{"formula": "methylated a-SiO2 representing SiOCH, with surface densities of 2.8 nm⁻² for Si-CH3 and 1.4 nm⁻² for OH", "case": "reaction OH* + pyrrole → NC4H4* + H2O, supercell area 1.45 nm², p_gas = 10 Pa", "xc": "transition-state theory on HSE06-D3(BJ)//r²SCAN+rVV10", "remark": "r2SCAN+rVV10 missed its lab check on sticking probabilities; one patch of a glass that a learned potential made; the slab may have a lower form", "Arrhenius activation energy of the reaction from the adsorbed state (250 °C) [eV]": 1.96, "log10 of the rate constant of the reaction from the adsorbed state in s⁻¹ (250 °C)": -7.1, "log10 of the reverse rate constant in s⁻¹ (250 °C)": -1.4, "log10 of the reaction probability per collision (250 °C)": -17.2}
{"formula": "a-Ta2O5 slab with 4.7 surface OH per nm²", "case": "reaction C6H6N* + H2 → aniline + H* at a full inhibitor layer of aniline (bound by aniline + OH* → C6H6N* + H2O; 3.9 per nm²), supercell area 1.27 nm², p_gas = 10 Pa", "xc": "transition-state theory on HSE06-D3(BJ)//r²SCAN+rVV10", "remark": "r2SCAN+rVV10 missed its lab check on layers' densities and losses; one patch of a glass that a learned potential made; the slab has a lower form", "Arrhenius activation energy of the reaction from the adsorbed state (250 °C) [eV]": 1.28, "log10 of the rate constant of the reaction from the adsorbed state in s⁻¹ (250 °C)": -0.9, "log10 of the reverse rate constant in s⁻¹ (250 °C)": 8.8, "Arrhenius activation energy of desorption of the gaseous product (250 °C) [eV]": 0.75, "log10 of the rate constant of desorption of the gaseous product in s⁻¹ (250 °C)": 11.0, "log10 of the reaction probability per collision (250 °C)": -15.1}
{"formula": "clean Ru(0001)", "case": "reaction Ru(EtCp)2 → C14H17Ru* + H* (by C-H scission; Ru(EtCp)2 = bis(ethylcyclopentadienyl)ruthenium) at a full inhibitor layer of benzotriazole (bound by benzotriazole → C6H5N3*; 1.9 per nm²), supercell area 1.57 nm², p_gas = 10 Pa", "xc": "transition-state theory on optB88-vdW//r²SCAN+rVV10", "remark": "not checked against measurements; with estimated vibrations", "Arrhenius activation energy of the reaction from the adsorbed state (250 °C) [eV]": 0.38, "log10 of the rate constant of the reaction from the adsorbed state in s⁻¹ (250 °C)": 9.1, "log10 of the reverse rate constant in s⁻¹ (250 °C)": 9.4, "log10 of the reaction probability per collision (250 °C)": 0.0}
{"formula": "4H-SiC(0001), with one H on each top Si atom", "case": "reaction Si-H* + Hf(NMe2)4 → Si-Hf(NMe2)3* + HNMe2 (Hf(NMe2)4 = tetrakis(dimethylamido)hafnium), 0.98 nm² cell, gas at 10 Pa", "xc": "transition-state theory on ωB97M-V//r²SCAN+rVV10", "remark": "r2SCAN+rVV10 missed its lab check on sticking probabilities; from a constrained structure, not a true saddle; on the hexagonally stacked one of this polytype's two terraces; with estimated vibrations", "Arrhenius activation energy of the reaction from the adsorbed state (250 °C) [eV]": 0.89, "log10 of the rate constant of the reaction from the adsorbed state in s⁻¹ (250 °C)": 1.3, "log10 of the reaction probability per collision (250 °C)": -11.6}
{"formula": "a-Al2O3 slab with 7.2 surface OH per nm²", "case": "reaction C3H9OSi* + H2 → C3H10OSi + H* at a full inhibitor layer of (dimethylamino)trimethylsilane (bound by SiMe3(NMe2) + H* → SiC3H9* + C2H7N; 2.7 per nm²), supercell area 1.11 nm², p_gas = 10 Pa", "xc": "transition-state theory on optB88-vdW//r²SCAN+rVV10", "remark": "r2SCAN+rVV10 missed its lab check on layers' densities and losses; one patch of a glass that a learned potential made; the slab has a lower form", "Arrhenius activation energy of the reaction from the adsorbed state (250 °C) [eV]": 2.12, "log10 of the rate constant of the reaction from the adsorbed state in s⁻¹ (250 °C)": -10.2, "log10 of the reverse rate constant in s⁻¹ (250 °C)": 10.1, "log10 of the reaction probability per collision (250 °C)": -22.0}
{"formula": "clean W(110)", "case": "reaction HfCp(NMe2)3 → C11H22HfN3* + H* (by C-H scission; HfCp(NMe2)3 = (cyclopentadienyl)tris(dimethylamido)hafnium) at a full inhibitor layer of HCOOH (bound by HCOOH → CHO2* + ½ H2; 7.4 per nm²), less one molecule per cell,, supercell area 1.48 nm², p_gas = 10 Pa", "xc": "transition-state theory on r²SCAN+rVV10", "remark": "not checked against measurements; with estimated vibrations", "Arrhenius activation energy of the reaction from the adsorbed state (250 °C) [eV]": 0.84, "log10 of the prefactor of the reaction from the adsorbed state in s⁻¹ (250 °C)": 8.2, "log10 of the rate constant of the reaction from the adsorbed state in s⁻¹ (250 °C)": 0.1, "log10 of the reaction probability per collision (250 °C)": -10.0}
{"formula": "a-TiO2 slab with 4.1 surface OH per nm²", "case": "reaction O-H* + HfCl4 → O-HfCl3* + HCl, supercell area 1.46 nm², p_gas = 10 Pa", "xc": "transition-state theory on r²SCAN+rVV10", "remark": "this method missed its lab check on sticking probabilities; one patch of a glass that a learned potential made; with estimated vibrations", "Arrhenius activation energy of the reaction from the adsorbed state (250 °C) [eV]": 0.52, "log10 of the prefactor of the reaction from the adsorbed state in s⁻¹ (250 °C)": 13.0, "log10 of the rate constant of the reaction from the adsorbed state in s⁻¹ (250 °C)": 8.0, "log10 of the reverse rate constant in s⁻¹ (250 °C)": 11.2, "log10 of the reaction probability per collision (250 °C)": 0.0}
{"formula": "(3 NH2 + 1 NH3) per 4 top Al atoms on AlN(0001)", "case": "reaction Ru(dmbd)(CO)3 → Ru(dmbd)(CO)2* + CO (Ru(dmbd)(CO)3 = tricarbonyl(2,3-dimethylbutadiene)ruthenium), supercell area 1.00 nm², p_gas = 10 Pa", "xc": "transition-state theory on HSE06-D3(BJ)//r²SCAN+rVV10", "remark": "r2SCAN+rVV10 missed its lab check on sticking probabilities; a lower path may exist; the polar slab has an unscreened field; the saddle may be that of another motion", "Arrhenius activation energy of the reaction from the adsorbed state (250 °C) [eV]": 1.85, "log10 of the rate constant of the reaction from the adsorbed state in s⁻¹ (250 °C)": -3.6, "log10 of the reverse rate constant in s⁻¹ (250 °C)": 6.7, "log10 of the reaction probability per collision (250 °C)": -16.0}
{"formula": "a-HfO2 slab with 6.7 surface OH per nm²", "case": "reaction O-H* + HfCp2Me2 → O-Hf(C5H5)2Me* + CH4 (HfCp2Me2 = bis(cyclopentadienyl)dimethylhafnium) at a full inhibitor layer of butanethiol (bound by BuSH + OH* → C4H9S* + H2O; 3.3 per nm²), less one molecule per cell,, supercell area 1.19 nm², p_gas = 10 Pa", "xc": "transition-state theory on optB88-vdW//r²SCAN+rVV10", "remark": "not checked against measurements; from a constrained structure, not a true saddle; one patch of a glass that a learned potential made; the top may be a constrained point on the way into the layer; with estimated vibrations", "Arrhenius activation energy of the reaction from the adsorbed state (250 °C) [eV]": 0.44, "log10 of the rate constant of the reaction from the adsorbed state in s⁻¹ (250 °C)": 7.1, "log10 of the reverse rate constant in s⁻¹ (250 °C)": -11.8, "log10 of the reaction probability per collision (250 °C)": -1.8}
{"formula": "bare Cu(111)", "case": "reaction Ru(dmbd)(CO)3 → Ru(dmbd)(CO)2* + CO* (Ru(dmbd)(CO)3 = tricarbonyl(2,3-dimethylbutadiene)ruthenium) at a full inhibitor layer of acetylacetone (enol) (bound by Hacac → C5H7O2* + ½ H2; 2.7 per nm²), less one molecule per cell,, 1.48 nm² cell, gas at 10 Pa", "xc": "transition-state theory on rev-vdW-DF2//r²SCAN+rVV10", "remark": "not checked against measurements; from a constrained structure, not a true saddle; the inhibitors move aside, over an unknown barrier; with estimated vibrations", "Arrhenius activation energy of the reaction from the adsorbed state (250 °C) [eV]": 0.56, "log10 of the rate constant of the reaction from the adsorbed state in s⁻¹ (250 °C)": 5.7, "log10 of the reverse rate constant in s⁻¹ (250 °C)": 7.2, "log10 of the forward rate per site in s⁻¹, ignoring the reverse reaction (250 °C)": -1.9}
{"formula": "a-WO3 with 4.1 OH/nm² (W native oxide model)", "case": "reaction [C4H12NSi]H* + Hf(NMe2)4 → [C4H12NSi]Hf(NMe2)3* + HNMe2 (Hf(NMe2)4 = tetrakis(dimethylamido)hafnium) at a full inhibitor layer of bis(dimethylamino)dimethylsilane (bound by SiMe2(NMe2)2 + 2 H* → SiC4H13N* + C2H7N; 2.0 per nm²), less one molecule per cell,, supercell area 1.46 nm², p_gas = 10 Pa", "xc": "transition-state theory on r²SCAN+rVV10", "remark": "not checked against measurements; one patch of a glass that a learned potential made; with estimated vibrations", "Arrhenius activation energy of the reaction from the adsorbed state (250 °C) [eV]": 0.80, "log10 of the prefactor of the reaction from the adsorbed state in s⁻¹ (250 °C)": 11.2, "log10 of the rate constant of the reaction from the adsorbed state in s⁻¹ (250 °C)": 3.5, "log10 of the reverse rate constant in s⁻¹ (250 °C)": 5.3, "Arrhenius activation energy of desorption of the gaseous product (250 °C) [eV]": 0.63, "log10 of the prefactor of desorption of the gaseous product in s⁻¹ (250 °C)": 15.5}
{"formula": "amorphous Si3N4 with 4.3 NH2 and 4.3 NH per nm²", "case": "reaction N-H* + HfCl4 → N-HfCl3* + HCl at a full inhibitor layer of acetic acid (bound by AcOH + NH2* → C2H3O2* + NH3; 4.3 per nm²), less one molecule per cell,, 1.16 nm² cell, gas at 10 Pa", "xc": "transition-state theory on rev-vdW-DF2//r²SCAN+rVV10", "remark": "not checked against measurements; its edge-sharing tetrahedra may be unusually reactive; one patch of a glass that a learned potential made; the slab has a lower form; with estimated vibrations", "Arrhenius activation energy of the reaction from the adsorbed state (250 °C) [eV]": 1.50, "log10 of the rate constant of the reaction from the adsorbed state in s⁻¹ (250 °C)": -1.4, "log10 of the reverse rate constant in s⁻¹ (250 °C)": 12.3, "log10 of the reaction probability per collision (250 °C)": -1.6}